Simulation summary

1. BaGa3 [P63/mmc], (10-11) surface, 7.3 Å film: r2SCAN+D3(BJ) (remark: doubtful: it includes the strain energy of another functional's geometry) surface energy per unit area 0.70 J m⁻²
2. BaRuP [P4/nmm], (101) surface, 11.2 Å film: r²SCAN surface energy per unit area 0.94 J m⁻²
3. CsZnBr₃(001) slab [C2/m], 5.8 Å thin film: GAM (remark: doubtful: it includes the strain energy of another functional's geometry) surface energy per unit area 0.07 J m⁻²
4. TiPt₃(100) slab [I4/mmm], 9.7 Å thin film: r²SCAN surface energy per unit area 2.46 J m⁻²
5. Ag7Al3 [Pmm2], (110) surface, 9.4 Å film: r2SCAN+D3(BJ) (remark: doubtful: it includes the strain energy of another functional's geometry) surface energy per unit area 1.12 J m⁻²
6. MgAu₃Zn₄(010) slab [C2/m], 5.5 Å thin film: BEEF-vdW (remark: doubtful: it includes the strain energy of another functional's geometry) surface energy per unit area 0.96 J m⁻²
7. Ti₂CoGa(110) slab [P4/mmm], 3.9 Å thin film: r2SCAN+rVV10 surface energy per unit area 1.96 J m⁻²
8. V₂S₃(112̄0) slab [R3̄c], 8.4 Å thin film: GGA-PBEsol surface energy per unit area 1.06 J m⁻²
9. SrIrZnSn(112̄0) slab [R3m], 4.4 Å thin film: r²SCAN surface energy per unit area 0.90 J m⁻²
10. Ag₂GaBS₄(100) slab [I4̄], 8.2 Å thin film: GGA-PBEsol surface energy per unit area 0.69 J m⁻²
11. γ-MnO₂(001) slab [C2/m], 15.0 Å thin film: HSE (remark: not the ground state) surface energy per unit area 0.88 J m⁻²
12. SrO₂(010) slab [C2/c], 3.8 Å thin film: HSE surface energy per unit area 0.76 J m⁻²